[DFT-PBEsol] FeCo (C2/m), (001) plane strained biaxially by +3% (remark: doubtful): magnetic moment = 0.72 μB per atom; vs lab value: unstrained FeCo (ordered CsCl type, Pm-3m): saturation moment per atom = 2.5 μB (298 K, atomically ordered, approximate value)
[DFT (LDA)] Bi3Ni2MnS6 (C2/m): magnetic moment = 0.13 μB per atom
[DFT-PBEsol] Re3Fe3Ga2 (Pmmm): magnetic moment = 0.75 μB per atom
[r²SCAN+rVV10] CuFeCa2O4 (C2/m), P = 4.5 GPa: magnetic moment = 0.00 μB per atom